Calculated properties

monoclinic Bi₂K₆O in C2/c, #15 was studied in RPBE (remark: −0.82 eV on another face), where its E_ads(H) from RPBE equals 0.16 eV.

the (011) orthorhombic V₃TaSiTe₄ surface in Ama2, #40 (slab: large) was studied in RPBE, where its E_ads(H) from RPBE equals 0.75 eV.

the (100) monoclinic BiRu₃Sb₅ surface in P2₁, #4 was studied in RPBE, where its E_ads(H) from RPBE equals -0.15 eV.

Within RPBE, the (3-1-24) surface of Sc13NbGe7Se7 in R3 is found to have an E_ads(H) from RPBE of -0.07 eV.

the (210) orthorhombic ScSi surface in Pnma, #62 was studied in RPBE, where its E_ads(H) from RPBE equals -0.14 eV.

Within RPBE, the (110) cubic InZnRh₂ surface in Fm-3m, #225 is found to have an E_ads(H) from RPBE of -0.41 eV.

the (110) tetragonal Nb₅Se₄ surface in I4/m, #87 (slab: large) was studied in RPBE, where its E_ads(H) from RPBE equals 0.26 eV, its ΔE_ads(OH) at the RPBE level equals -0.55 eV and its RPBE ΔΔE_ads (H − OH) equals 0.81 eV.

the (01-18) rhombohedral Ti₂BN surface in R-3m, #166 was studied in RPBE, where its E_ads(H) from RPBE equals -1.22 eV.

The (100) surface of MnAuTe4 in P2/m (slab: large) was studied in RPBE (remark: relaxed again to a c axis 9% longer than its try's), where its E_ads(H) from RPBE equals 0.30 eV, its ΔE_ads(CO) at the RPBE level equals -0.01 eV and its RPBE ΔΔE_ads (H − CO) equals 0.31 eV.

Within RPBE, the (100) monoclinic Se₄N₄ surface in C2/c, #15 is found to have an E_ads(H) from RPBE of -0.09 eV.

the (110) cubic SnCu₄Mn surface in F-43m, #216 (slab: large) was studied in RPBE, where its E_ads(H) from RPBE equals -0.30 eV, its ΔE_ads(CH₃) at the RPBE level equals 0.89 eV and its RPBE ΔΔE_ads (H − CH₃) equals -1.19 eV.

Within RPBE, the (01-11) surface of hexagonal La2O3 in P-3m1 is found to have an E_ads(H) from RPBE of 1.14 eV.

Within RPBE, the (10-10) surface of Ni3Sn in P63/mmc (slab: large) is found to have an E_ads(H) from RPBE of -0.42 eV, an E_ads(Cl) from RPBE of -0.57 eV and a RPBE adsorption energy difference E_ads(H) − E_ads(Cl) of 0.15 eV.

The (001) surface of Th2As3S in P21/m was studied in RPBE, where its E_ads(H) from RPBE equals 0.27 eV, its ΔE_ads(OH) at the RPBE level equals -0.23 eV and its RPBE ΔΔE_ads (H − OH) equals 0.50 eV.

the (120) orthorhombic AlCu₄Ni₇ surface in Pmmm, #47 was studied in RPBE, where its E_ads(H) from RPBE equals -0.58 eV, its ΔE_ads(OH) at the RPBE level equals -0.18 eV and its RPBE ΔΔE_ads (H − OH) equals -0.40 eV.

the (112) tetragonal SnPtGe₂As₄ surface in I-42m, #121 was studied in RPBE (remark: relaxed again to a volume 13% larger than its try's), where its E_ads(H) from RPBE equals -0.04 eV.

Within RPBE, the (001) tetragonal Al₂ZnW surface in I4/mmm, #139 (slab: large) is found to have an E_ads(H) from RPBE of -0.57 eV.

Within RPBE, the (10-14) rhombohedral Sc₂SiTe surface in R-3m, #166 (slab: large) is found to have an E_ads(H) from RPBE of -0.07 eV, an E_ads(S) from RPBE of -1.51 eV and a RPBE adsorption energy difference E_ads(H) − E_ads(S) of 1.45 eV.

Within RPBE, the (112) tetragonal AlMn₂Si surface in I4/mmm, #139 is found to have an E_ads(H) from RPBE of -0.39 eV, an E_ads(N) from RPBE of -0.28 eV and a RPBE adsorption energy difference E_ads(H) − E_ads(N) of -0.11 eV.

orthorhombic AlZnCu₂Pt₄ in Cmmm, #65 was studied in RPBE, where its E_ads(H) from RPBE equals -0.49 eV, its ΔE_ads(OH) at the RPBE level equals -0.02 eV and its RPBE ΔΔE_ads (H − OH) equals -0.47 eV.

the (001) monoclinic Ta₁₂Au₉PdN₁₀ surface in Pm, #6 was studied in RPBE, where its E_ads(H) from RPBE equals 0.26 eV, its ΔE_ads(OH) at the RPBE level equals 1.24 eV and its RPBE ΔΔE_ads (H − OH) equals -0.99 eV.

Within RPBE, the (100) cubic MgTm₆S₈ surface in Fm-3m, #225 is found to have an E_ads(H) from RPBE of -0.19 eV.

the (111) τ-Ni₂₁Sc₂B₆ surface was studied in RPBE, where its E_ads(H) from RPBE equals -0.56 eV, its ΔE_ads(OH) at the RPBE level equals -0.87 eV and its RPBE ΔΔE_ads (H − OH) equals 0.31 eV.

the (109) tetragonal Pt₇Ni₂ surface in I4/mmm, #139 was studied in RPBE, where its E_ads(H) from RPBE equals -0.40 eV, its E_ads(S) from RPBE equals -1.56 eV and its RPBE adsorption energy difference E_ads(H) − E_ads(S) equals 1.16 eV.